SiSiSi on Ir(211) / rev-vdW-DF2 (remark: an adsorbate's atoms are at most weakly bonded to each other) / shortest Si–Ir bond length between adsorbate and surface 2.39 Å / d_Si–Si of the adsorbed species 2.89 Å